Relaxed structures from a DFT study of interstitial H in a stack of monoclinic HfO2(010) between Mo(110) electrodes

They can include metastable forms and reference structures, such as a clean host or a free molecule. Learned potentials proposed many of the starting structures, and made any amorphous part.

A periodic cell (HHf56Mo75O112), relaxed in r2SCAN:
244
Lattice="10.59 0 0 -1.6816 10.0883 0 0.6864 0.2743 29.7696" pbc="T T T"
Mo 1.256 3.605 0.026
Mo 6.828 7.63 0.011
Mo 9.161 2.908 0.056
Mo 1.423 6.325 0.102
Mo 1.715 8.91 0.055
Mo 9.021 0.216 0.159
Mo 6.7 5.021 0.156
Mo 4.981 0.596 2.128
Mo 5.19 3.274 2.143
Mo 2.761 5.305 2.142
Mo 3.043 7.997 2.146
Mo 7.636 1.247 2.162
Mo -0.178 1.931 2.23
Mo 2.485 2.609 2.187
Mo 7.941 3.971 2.175
Mo -0.004 4.614 2.192
Mo 5.424 5.952 2.172
Mo 8.186 6.692 2.196
Mo 0.284 7.276 2.192
Mo 5.725 8.66 2.162
Mo 8.468 9.352 2.191
Mo 0.57 10.006 2.171
Mo 8.891 0.253 4.404
Mo 1.018 0.922 4.388
Mo 3.731 1.608 4.365
Mo 6.439 2.283 4.365
Mo 9.143 2.947 4.4
Mo 1.277 3.621 4.383
Mo 3.978 4.298 4.358
Mo 6.689 4.976 4.391
Mo 9.406 5.63 4.416
Mo 1.519 6.294 4.369
Mo 4.243 6.984 4.375
Mo 6.962 7.654 4.37
Mo -0.924 8.329 4.425
Mo 1.794 8.996 4.357
Mo 4.494 9.676 4.392
Mo 2.988 7.969 6.53
Mo 4.965 0.569 6.591
Mo 7.682 1.279 6.57
Mo 10.39 1.929 6.615
Mo 2.547 2.623 6.556
Mo 5.223 3.294 6.582
Mo 7.931 3.969 6.621
Mo 0.046 4.635 6.611
Mo 2.748 5.293 6.576
Mo 5.491 5.999 6.597
Mo 0.314 7.332 6.596
Mo 5.71 8.664 6.634
Mo 8.429 9.324 6.621
Mo 0.584 10.038 6.607
Mo 8.144 6.64 6.68
Mo 4.047 7.049 8.633
Mo 8.825 0.216 8.741
Mo 1.137 0.929 8.68
Mo 6.376 2.305 8.666
Mo 9.18 2.889 8.718
Mo 9.516 5.619 8.749
Mo 1.788 8.934 8.695
Mo 1.416 3.547 8.757
Mo 3.945 4.359 8.761
Mo -0.907 8.332 8.78
Mo 4.572 9.726 8.781
Mo 3.854 1.714 8.876
Mo 6.458 5.062 8.888
Mo 7.05 7.66 8.926
Mo 1.414 6.172 8.968
O 3.489 8.555 10.206
O 6.797 3.501 10.405
O 9.399 4.232 10.373
O 0.45 9.136 10.407
O 9.008 1.512 10.464
O 6.739 6.279 10.666
O 3.837 1.268 10.857
O 1.409 6.446 10.995
Hf 5.016 7.394 11.241
Hf 0 2.641 11.286
Hf -0.413 7.401 11.403
Hf 5.506 2.225 11.507
Hf 2.654 4.894 11.637
O 6.667 0.603 11.78
Hf 7.896 4.72 11.758
Hf 1.95 9.656 11.839
Hf 7.198 10.011 11.795
O 10.721 0.831 12.221
O 4.409 5.825 12.291
O 9.622 5.833 12.473
O 1.335 3.524 12.626
O 5.967 8.455 12.703
O 8.546 8.483 12.746
O 4.009 3.385 12.781
O 6.656 3.407 12.913
O 9.272 3.381 12.863
O 0.602 8.411 12.91
O 3.283 8.466 12.884
H 4.848 0.85 13.049
O 2.641 0.779 13.195
O 7.104 5.85 13.271
O 1.953 5.806 13.398
O 8.358 0.734 13.557
Hf -0.739 9.866 13.836
Hf 4.68 9.898 13.798
Hf 0.144 4.837 13.919
Hf 5.371 4.811 13.891
Hf 2.729 2.531 14.261
Hf 7.223 7.605 14.296
Hf 8.072 2.571 14.399
Hf 1.961 7.593 14.384
O 6.299 1.524 14.935
O 0.898 1.554 14.877
O 5.379 6.595 14.91
O 0.146 6.564 14.991
O 4.147 3.943 15.348
O 8.617 8.994 15.34
O 1.523 3.919 15.424
O 9.467 3.967 15.379
O 3.349 9.006 15.371
O 5.982 8.977 15.424
O 6.785 3.976 15.485
O 0.673 9.009 15.46
O 3.622 1.526 15.797
O 8.082 6.569 15.834
O 2.784 6.58 15.927
O 8.887 1.594 15.997
Hf 0.113 2.558 16.495
Hf 5.4 2.563 16.468
Hf -0.739 7.625 16.483
Hf 4.565 7.62 16.476
Hf 2.821 4.804 16.916
Hf 8.107 4.83 16.926
Hf 1.984 9.863 16.892
Hf 7.265 9.862 16.905
O 5.436 0.822 17.537
O 10.757 0.787 17.514
O 4.602 5.84 17.535
O 9.874 5.872 17.56
O 1.403 3.435 17.951
O 4.051 3.422 18.034
O 6.695 3.422 17.967
O 9.352 3.444 18.044
O 0.564 8.471 17.962
O 3.206 8.486 18.046
O 5.848 8.479 17.952
O 8.492 8.475 18.025
O 2.8 0.817 18.436
O 7.229 5.863 18.445
O 8.091 0.788 18.473
O 1.96 5.849 18.461
Hf 0.18 4.837 19.071
Hf 5.471 4.826 19.069
Hf -0.654 9.868 19.061
Hf 4.625 9.874 19.071
Hf 2.765 2.564 19.51
Hf 8.062 2.567 19.497
Hf 1.922 7.611 19.507
Hf 7.205 7.615 19.503
O 0.999 1.54 20.114
O 6.288 1.535 20.145
O 0.153 6.59 20.134
O 5.436 6.581 20.141
O 9.485 3.971 20.534
O 8.636 9.003 20.52
O 1.551 3.966 20.632
O 4.194 3.964 20.559
O 6.842 3.962 20.629
O 0.696 9.01 20.632
O 3.345 9.005 20.557
O 5.984 8.994 20.644
O 8.954 1.54 21.02
O 8.088 6.58 21.032
O 3.64 1.55 21.057
O 2.795 6.584 21.065
Hf 0.136 2.589 21.651
Hf 5.432 2.583 21.665
Hf -0.737 7.627 21.655
Hf 4.565 7.605 21.683
Hf 2.857 4.834 22.116
Hf 8.135 4.825 22.089
Hf 1.989 9.868 22.093
Hf 7.278 9.874 22.071
O 5.447 0.83 22.731
O 10.755 0.808 22.678
O 4.638 5.848 22.742
O 9.914 5.853 22.692
O 6.745 3.432 23.136
O 9.381 3.416 23.143
O 1.462 3.465 23.136
O 0.538 8.505 23.143
O 3.184 8.486 23.238
O 5.821 8.478 23.177
O 8.473 8.469 23.174
O 4.105 3.448 23.262
O 8.093 0.779 23.615
O 2.874 0.778 23.687
O 2.014 5.88 23.692
O 7.283 5.865 23.678
Hf 0.204 4.871 24.225
Hf -0.715 9.895 24.238
Hf 5.53 4.821 24.293
Hf 4.584 9.894 24.259
Hf 8.165 2.548 24.653
Hf 2.843 2.556 24.681
Hf 1.843 7.654 24.706
Hf 7.176 7.65 24.683
O 1.07 1.596 25.166
O 0.082 6.641 25.242
O 6.412 1.494 25.364
O 5.399 6.587 25.353
O 9.527 3.996 25.575
O 8.514 9.064 25.644
O 6.937 3.88 25.79
O 4.316 4.029 25.839
O 3.223 9.061 25.773
O 1.622 3.927 25.905
O 0.557 8.982 25.872
O 5.87 8.983 25.89
O 9.247 1.488 26.089
O 3.883 1.671 26.237
O 2.687 6.652 26.333
O 7.988 6.683 26.309
Hf 4.444 7.665 26.801
Hf 0.342 2.557 26.887
Hf 9.732 7.686 26.862
Hf 5.694 2.553 26.988
Hf 8.294 4.83 27.155
Hf 2.971 4.853 27.192
Hf 7.008 10.047 27.208
Hf 1.577 10.136 27.225
O 1.527 1.037 27.603
O 10.048 5.827 27.622
O 7.231 1.328 27.912
O 9.345 3.261 27.928
O 4.544 6 28.055
O 6.647 4.112 28.299
O 8.543 9.072 28.299
O 4.979 0.362 28.373
Mo 1.735 1.296 29.631
Mo 4.612 4.489 29.647
Mo 10.093 6.027 29.609
Mo 5.063 9.998 29.551
Mo 7.212 2.5 29.744
Mo 5.017 7.305 29.704
Mo -0.256 8.586 29.69
Mo 4.367 1.891 29.763

A periodic cell (HHf56Mo75O112), relaxed in r2SCAN:
244
Lattice="10.59 0 0 -1.6816 10.0883 0 0.6864 0.2743 29.7696" pbc="T T T"
Mo 1.239 3.6 0.016
Mo 6.816 7.622 0.01
Mo 9.143 2.904 0.055
Mo 1.407 6.318 0.103
Mo 1.704 8.905 0.054
Mo 9.007 0.209 0.157
Mo 6.688 5.016 0.154
Mo 4.964 0.588 2.128
Mo 5.171 3.27 2.148
Mo 2.738 5.299 2.142
Mo 3.025 7.989 2.143
Mo 7.617 1.239 2.161
Mo -0.195 1.922 2.228
Mo 2.468 2.602 2.188
Mo 7.923 3.962 2.177
Mo -0.024 4.605 2.193
Mo 5.406 5.944 2.175
Mo 8.165 6.683 2.196
Mo 0.263 7.27 2.188
Mo 5.708 8.654 2.161
Mo 8.448 9.343 2.198
Mo 0.551 9.998 2.171
Mo 8.873 0.241 4.407
Mo 1 0.915 4.391
Mo 3.711 1.596 4.364
Mo 6.423 2.271 4.366
Mo 9.121 2.935 4.4
Mo 1.253 3.607 4.384
Mo 3.963 4.284 4.367
Mo 6.67 4.964 4.394
Mo 9.387 5.619 4.417
Mo 1.5 6.278 4.374
Mo 4.224 6.971 4.372
Mo 6.94 7.639 4.376
Mo -0.946 8.317 4.422
Mo 1.773 8.982 4.354
Mo 4.477 9.66 4.386
Mo 2.966 7.955 6.523
Mo 4.949 0.554 6.567
Mo 7.659 1.259 6.575
Mo 10.36 1.912 6.623
Mo 2.53 2.613 6.564
Mo 5.205 3.278 6.586
Mo 7.908 3.95 6.621
Mo 0.022 4.62 6.611
Mo 2.721 5.284 6.568
Mo 5.465 5.976 6.606
Mo 0.291 7.321 6.6
Mo 5.694 8.645 6.629
Mo 8.409 9.315 6.631
Mo 0.553 10.017 6.593
Mo 8.134 6.631 6.675
Mo 4.031 7.023 8.637
Mo 1.102 0.917 8.679
Mo 6.374 2.239 8.675
Mo 9.161 2.865 8.733
Mo 1.787 8.962 8.688
Mo 8.775 0.198 8.803
Mo 3.803 1.657 8.815
Mo 1.398 3.545 8.751
Mo 3.931 4.327 8.816
Mo 9.501 5.596 8.755
Mo -0.936 8.323 8.803
Mo 4.548 9.711 8.77
Mo 6.498 5.032 8.858
Mo 1.417 6.178 8.917
Mo 7.034 7.629 8.908
O 3.474 8.588 10.261
O 6.813 3.482 10.374
O 9.437 4.199 10.389
O 0.47 9.167 10.387
O 9.04 1.48 10.532
O 6.733 6.262 10.678
O 3.587 1.421 10.824
O 1.472 6.449 10.974
Hf 5.029 7.378 11.196
Hf 0.049 2.632 11.256
Hf 5.212 2.557 11.355
Hf -0.292 7.398 11.362
Hf 2.673 4.908 11.577
Hf 7.907 4.763 11.686
Hf 2.091 9.729 11.722
Hf 7.45 9.899 11.757
O 0.257 0.825 12.27
O 4.44 5.833 12.313
O 5.482 0.77 12.392
O 9.645 5.849 12.438
O 1.346 3.533 12.626
O 6.037 8.487 12.645
O 3.986 3.433 12.847
O 8.656 8.47 12.796
O 6.601 3.447 12.863
O 9.288 3.397 12.855
O 3.365 8.369 12.899
O 0.733 8.469 12.854
O 8.108 0.815 13.228
O 2.855 0.792 13.294
O 7.159 5.848 13.299
O 1.966 5.802 13.407
Hf 4.715 9.676 13.805
Hf 0.145 4.861 13.879
Hf 5.381 4.872 13.892
Hf -0.574 9.859 13.86
H 5.604 1.825 14.061
Hf 2.715 2.569 14.289
Hf 8.08 2.603 14.282
Hf 1.996 7.584 14.346
Hf 7.31 7.597 14.298
O 6.146 1.535 14.817
O 0.944 1.553 14.885
O 5.417 6.65 14.911
O 0.141 6.602 14.952
O 8.688 9.007 15.338
O 1.502 3.95 15.443
O 4.155 3.988 15.368
O 9.46 3.976 15.352
O 3.406 9.014 15.373
O 6.053 9.009 15.39
O 6.797 3.914 15.481
O 0.738 9.014 15.462
O 8.876 1.551 15.843
O 3.624 1.583 15.854
O 2.799 6.607 15.942
O 8.1 6.581 15.852
Hf 0.103 2.587 16.469
Hf -0.698 7.631 16.487
Hf 4.591 7.617 16.507
Hf 5.36 2.647 16.57
Hf 2.808 4.832 16.919
Hf 8.119 4.829 16.92
Hf 2.014 9.891 16.896
Hf 7.304 9.88 16.894
O 5.493 0.846 17.495
O 10.751 0.825 17.508
O 4.621 5.848 17.54
O 9.898 5.864 17.541
O 1.403 3.447 17.946
O 5.88 8.5 17.935
O 4.059 3.445 18.044
O 9.347 3.437 18.014
O 6.696 3.458 17.988
O 0.589 8.493 17.957
O 3.236 8.516 18.048
O 8.523 8.492 18.018
O 2.825 0.831 18.439
O 8.109 0.82 18.441
O 7.255 5.881 18.444
O 1.975 5.867 18.468
Hf 0.192 4.848 19.076
Hf 5.491 4.863 19.109
Hf -0.639 9.886 19.06
Hf 4.655 9.889 19.076
Hf 2.765 2.577 19.528
Hf 8.078 2.579 19.507
Hf 1.936 7.633 19.517
Hf 7.236 7.636 19.506
O 1.009 1.553 20.112
O 6.298 1.554 20.131
O 0.164 6.607 20.126
O 5.455 6.614 20.14
O 9.493 3.978 20.517
O 8.654 9.017 20.512
O 1.557 3.981 20.63
O 4.202 3.98 20.559
O 6.852 3.98 20.633
O 0.708 9.026 20.626
O 3.36 9.023 20.552
O 6 9.02 20.628
O 8.962 1.549 21.014
O 8.101 6.593 21.029
O 3.648 1.565 21.057
O 2.806 6.6 21.061
Hf 0.141 2.603 21.664
Hf 5.439 2.595 21.677
Hf -0.726 7.639 21.663
Hf 4.571 7.626 21.697
Hf 8.142 4.841 22.105
Hf 2.863 4.851 22.128
Hf 1.997 9.883 22.104
Hf 7.287 9.886 22.083
O 5.458 0.839 22.724
O 10.763 0.819 22.675
O 4.646 5.862 22.737
O 9.926 5.861 22.686
O 6.75 3.443 23.134
O 9.385 3.424 23.136
O 1.468 3.477 23.13
O 0.547 8.517 23.138
O 3.192 8.497 23.232
O 5.832 8.493 23.169
O 8.482 8.478 23.168
O 4.112 3.459 23.256
O 8.1 0.793 23.612
O 2.883 0.792 23.684
O 2.023 5.894 23.689
O 7.29 5.877 23.675
Hf 0.213 4.879 24.239
Hf -0.707 9.905 24.249
Hf 5.535 4.828 24.306
Hf 4.591 9.905 24.272
Hf 2.852 2.569 24.694
Hf 8.167 2.558 24.666
Hf 1.85 7.664 24.717
Hf 7.184 7.66 24.694
O 1.078 1.608 25.164
O 0.089 6.65 25.239
O 6.411 1.506 25.36
O 5.406 6.596 25.35
O 9.52 4.009 25.567
O 8.521 9.073 25.638
O 6.931 3.893 25.788
O 4.305 4.034 25.828
O 3.23 9.066 25.766
O 1.617 3.941 25.892
O 0.56 8.989 25.867
O 5.873 8.991 25.884
O 9.248 1.495 26.086
O 3.877 1.674 26.241
O 2.689 6.658 26.331
O 7.991 6.691 26.307
Hf 4.444 7.671 26.809
Hf 0.348 2.566 26.898
Hf 9.733 7.694 26.875
Hf 5.688 2.558 27.007
Hf 8.29 4.838 27.167
Hf 2.966 4.856 27.205
Hf 1.563 10.141 27.241
Hf 7.001 10.061 27.22
O 1.508 1.029 27.6
O 10.046 5.832 27.619
O 7.221 1.334 27.909
O 9.344 3.268 27.919
O 4.544 5.997 28.048
O 6.64 4.108 28.296
O 8.528 9.063 28.296
O 4.971 0.365 28.371
Mo 1.721 1.291 29.635
Mo 10.076 6.021 29.613
Mo 5.052 9.994 29.551
Mo 4.595 4.485 29.651
Mo 5.002 7.299 29.706
Mo -0.267 8.58 29.694
Mo 4.35 1.888 29.76
Mo 7.191 2.498 29.752

A periodic cell (HHf56Mo75O112), relaxed in HSE06:
244
Lattice="10.59 0 0 -1.6816 10.0883 0 0.6864 0.2743 29.7696" pbc="T T T"
Mo 3.675 1.605 0.013
Mo 6.527 2.213 0.001
Mo 6.842 7.627 0.046
Mo 9.164 2.874 0.07
Mo 1.269 3.578 0.072
Mo 1.419 6.315 0.145
Mo 1.716 8.888 0.097
Mo 9.036 0.199 0.18
Mo 6.708 4.995 0.189
Mo 4.997 0.567 2.139
Mo 7.639 1.219 2.162
Mo -0.169 1.901 2.24
Mo 2.507 2.579 2.195
Mo 5.204 3.241 2.16
Mo 7.958 3.95 2.17
Mo 0.013 4.58 2.207
Mo 2.773 5.279 2.155
Mo 5.431 5.919 2.18
Mo 8.196 6.669 2.207
Mo 0.292 7.24 2.199
Mo 3.059 7.968 2.154
Mo 5.744 8.634 2.171
Mo 8.474 9.333 2.207
Mo 0.585 9.981 2.18
Mo 1.81 8.957 4.346
Mo 8.898 0.213 4.41
Mo 1.049 0.895 4.382
Mo 3.749 1.574 4.367
Mo 6.462 2.258 4.358
Mo 9.148 2.898 4.4
Mo 1.298 3.587 4.372
Mo 3.992 4.257 4.369
Mo 6.702 4.935 4.382
Mo 9.425 5.591 4.403
Mo 1.547 6.254 4.381
Mo 4.263 6.947 4.372
Mo 6.969 7.613 4.359
Mo -0.898 8.3 4.408
Mo 4.513 9.643 4.389
Mo 4.993 0.532 6.53
Mo 3.017 7.939 6.525
Mo 7.694 1.204 6.599
Mo 10.414 1.899 6.581
Mo 2.568 2.586 6.571
Mo 5.249 3.246 6.591
Mo 7.948 3.909 6.602
Mo 0.058 4.591 6.581
Mo 2.763 5.259 6.553
Mo 5.499 5.938 6.591
Mo 8.187 6.59 6.619
Mo 0.348 7.303 6.583
Mo 5.728 8.612 6.628
Mo 8.453 9.287 6.595
Mo 0.594 10.005 6.578
Mo 4.037 6.953 8.641
Mo 8.925 0.238 8.694
Mo 1.156 0.853 8.662
Mo 6.371 2.206 8.669
Mo 9.208 2.848 8.694
Mo 1.421 3.495 8.707
Mo 9.54 5.57 8.703
Mo -0.882 8.25 8.722
Mo 1.931 9.001 8.698
Mo 3.879 1.606 8.81
Mo 3.955 4.306 8.812
Mo 6.589 5.017 8.782
Mo 7.074 7.563 8.792
Mo 4.551 9.628 8.794
Mo 1.445 6.153 8.854
O 6.252 9.119 10.21
O 6.817 3.512 10.324
O 9.413 4.208 10.35
O 3.508 8.455 10.262
O 0.466 9.172 10.298
O 9.018 1.505 10.496
O 6.827 6.264 10.601
O 3.637 1.488 10.837
O 1.462 6.473 10.907
Hf 5.171 7.359 11.149
Hf 0.015 2.661 11.25
Hf 5.145 2.748 11.29
Hf -0.276 7.385 11.31
Hf 2.67 4.975 11.575
Hf 7.911 4.755 11.702
Hf 2.008 9.778 11.686
Hf 7.334 9.958 11.789
H 5.45 0.848 12.303
O 0.186 0.88 12.287
O 9.618 5.886 12.414
O 4.389 5.972 12.352
O 1.302 3.602 12.594
O 5.911 8.533 12.748
O 3.931 3.54 12.834
O 6.545 3.517 12.816
O 0.637 8.509 12.811
O 8.541 8.549 12.802
O 9.227 3.434 12.854
O 3.201 8.692 13.003
O 2.827 0.833 13.235
O 7.982 0.892 13.175
O 7.093 5.918 13.24
O 1.898 5.892 13.363
Hf -0.631 9.891 13.844
Hf 0.119 4.892 13.877
Hf 5.35 4.913 13.899
Hf 4.65 9.837 13.95
Hf 2.722 2.584 14.292
Hf 7.976 2.625 14.318
Hf 7.238 7.641 14.297
Hf 1.939 7.646 14.363
O 0.962 1.573 14.887
O 6.208 1.553 14.907
O 0.112 6.631 14.959
O 5.41 6.654 14.966
O 8.647 9.035 15.336
O 1.487 3.97 15.415
O 4.134 3.989 15.368
O 9.433 3.999 15.355
O 5.999 9.047 15.41
O 6.769 3.992 15.454
O 0.696 9.043 15.452
O 3.371 9.03 15.466
O 3.603 1.579 15.844
O 8.906 1.564 15.806
O 8.078 6.611 15.839
O 2.782 6.612 15.907
Hf 0.08 2.606 16.45
Hf 5.366 2.602 16.485
Hf 4.551 7.625 16.533
Hf -0.747 7.654 16.485
Hf 2.791 4.841 16.921
Hf 8.094 4.861 16.914
Hf 1.975 9.905 16.928
Hf 7.277 9.914 16.904
O 10.708 0.855 17.527
O 5.405 0.865 17.569
O 4.558 5.871 17.576
O 9.85 5.899 17.561
O 1.375 3.472 17.938
O 4.027 3.464 18.048
O 6.673 3.469 17.96
O 9.323 3.466 18.014
O 0.549 8.517 17.962
O 5.845 8.523 17.954
O 8.482 8.525 18.024
O 3.195 8.524 18.083
O 8.055 0.849 18.423
O 2.766 0.851 18.448
O 7.205 5.897 18.434
O 1.924 5.888 18.455
Hf 0.165 4.863 19.071
Hf 5.463 4.852 19.094
Hf -0.672 9.908 19.069
Hf 4.621 9.905 19.09
Hf 2.75 2.594 19.527
Hf 8.052 2.597 19.504
Hf 1.907 7.634 19.533
Hf 7.202 7.638 19.513
O 0.998 1.566 20.135
O 6.301 1.558 20.168
O 0.15 6.608 20.151
O 5.445 6.607 20.162
O 9.475 3.984 20.528
O 8.633 9.019 20.527
O 1.541 3.987 20.639
O 4.188 3.982 20.577
O 6.835 3.982 20.636
O 0.686 9.029 20.641
O 3.342 9.026 20.58
O 5.982 9.019 20.645
O 8.958 1.555 21.006
O 8.093 6.599 21.032
O 3.647 1.57 21.055
O 2.8 6.602 21.066
Hf 0.121 2.611 21.669
Hf 5.422 2.6 21.687
Hf 4.557 7.628 21.704
Hf 9.842 7.647 21.673
Hf 2.847 4.857 22.138
Hf 8.125 4.851 22.109
Hf 1.983 9.893 22.112
Hf 7.274 9.9 22.088
O 10.734 0.835 22.703
O 9.893 5.876 22.718
O 5.427 0.855 22.761
O 4.615 5.873 22.768
O 9.366 3.442 23.15
O 1.449 3.491 23.151
O 6.733 3.46 23.152
O 0.531 8.527 23.159
O 5.815 8.506 23.191
O 8.465 8.497 23.187
O 4.092 3.474 23.278
O 3.176 8.514 23.252
O 8.08 0.806 23.62
O 2.852 0.802 23.689
O 1.992 5.904 23.695
O 7.262 5.889 23.68
Hf 0.197 4.888 24.248
Hf 5.524 4.841 24.315
Hf -0.717 9.913 24.26
Hf 4.585 9.913 24.285
Hf 2.843 2.567 24.712
Hf 8.164 2.562 24.683
Hf 1.846 7.67 24.732
Hf 7.175 7.665 24.712
O 1.076 1.606 25.194
O 0.098 6.654 25.275
O 6.428 1.507 25.393
O 5.414 6.598 25.383
O 9.524 4.001 25.592
O 8.523 9.063 25.667
O 6.934 3.893 25.817
O 3.236 9.055 25.791
O 1.628 3.925 25.935
O 4.31 4.031 25.858
O 0.565 8.997 25.893
O 5.874 8.991 25.915
O 9.243 1.493 26.118
O 3.902 1.661 26.244
O 2.714 6.646 26.329
O 8.008 6.681 26.31
Hf 4.448 7.667 26.835
Hf 0.346 2.551 26.924
Hf 9.735 7.692 26.887
Hf 5.694 2.568 27.018
Hf 8.292 4.838 27.193
Hf 2.972 4.86 27.226
Hf 1.583 10.147 27.264
Hf 6.996 10.064 27.254
O 1.536 1.035 27.63
O 10.042 5.832 27.65
O 7.208 1.321 27.949
O 9.359 3.279 27.951
O 4.542 5.997 28.087
O 6.645 4.102 28.339
O 8.539 9.087 28.346
O 4.979 0.322 28.432
Mo 10.099 6.033 29.616
Mo 5.048 9.986 29.58
Mo 1.747 1.282 29.651
Mo 4.624 4.474 29.661
Mo 5.03 7.285 29.745
Mo -0.262 8.551 29.71
